compound & symmetry & method & surface formation energy [J/m²] \\
\hline
(021) GaO3Rb3 surface & C2/m, no. 12 & r²SCAN & 0.4 \\